First-principles data

Crystal & Symmetry & System & Functional & Remark & Result \\
\hline
TiGeSi$_2$N$_4$O$_2$ & P1, #1 & - & PBEsol & - & length of lattice vector a 5.080 Å; lattice parameter b 5.428 Å; c 5.433 Å; volumetric mass density 3.309 g/cm^3; average nearest-neighbour interatomic distance 1.717 Å; shortest O–neighbor distance in the first coordination shell 1.643 Å \\
MgFeCr4O8 & Imm2 & +0.75% uniaxial strain along [100] & r2SCAN & - & max. atomic spin moment m$_s$ 3.566 μB \\
SrCaSn2O6 & P4/mmm & - & PBEsol & doubtful & hole effective mass (harmonic mean over directions) 1.006 m₀ \\
WMo$_2$N$_3$ & C2/m, #12 & -1.2% axial strain in the [001] direction & PBEsol & - & N(E) within ~0.4 eV of E$_F$ 0.443 states/eV per atom; strain energy 3.025 meV atom⁻¹; uniaxial stress σ (positive in tension) -8.411 GPa \\
h-BN & P6$_3$/mmc, #194 & -2.25% equibiaxial strain in (0001) & LDA & - & effective mass of electrons 0.51 m₀ \\
WZ GaAs & - & uniaxial ε_[11-20] = -2.25%, ε$_⊥$ = 0 & LDA & - & average nearest-neighbour interatomic distance 2.412 Å; shortest As–neighbor distance in the first coordination shell 2.412 Å; maximum first-shell As–neighbour separation r$_{max}$ 2.435 Å \\
In$_4$AlGaAs$_2$Sb$_4$ & Cm, #8 & -0.5% equibiaxial strain in (010) & PET-MAD-S 1.6 (machine-learned potential) & - & volume 30 Å³ per atom \\
ordered Hf$_{0.5}$Zr$_{0.5}$O$_2$ & Cmmm, #65 & - & SevenNet-l3i5+D3(BJ) (machine-learned potential) & - & lowest ω$_{opt}$(Γ) (< 0 if imaginary) 109.3 cm-1 \\
CuGaO$_2$ & R-3m, #166 & using the CuAlO$_2$ cell parameters & SCAN & doubtful & hole effective mass (harmonic mean over directions) 0.989 m₀ \\
MgCdSn$_2$O$_6$ & R3, #146 & 16 GPa & PBEsol & - & hole effective mass (harmonic mean over directions) 2.176 m₀ \\
CsTlCl3 & Fm-3m & - & rSCAN & - & volume 35 Å³ per atom \\
hexagonal BaVSe$_3$ & - & -1% equibiaxial strain in (0001) & PBEsol & - & N(E) within ~0.2 eV of E$_F$ 0.752 states/eV per atom; spin polarization near the Fermi level 64.71 %; max. atomic spin moment m$_s$ 1.096 μB \\